Within DFT (r2SCAN), the recoil ejection of Br from the surface of amorphous InGaZnO4 loaded with 1.7 nm⁻² HBr, starting from the bare surface (1.16 nm² slab at 0 K, Br launched along the outward normal from 0.52 Å below the top atom, 1 bond to substrate Ga) (remark: a learned potential made the glass) is found to have a d(Br–Ga) for the bond to the surface before the kick of 2.30 Å, a q(Br) of the kicked atom (Bader partitioning, before recoil) of -0.52 e and a mean Bader charge on the bonded Ga neighbors before the kick of 1.72 e.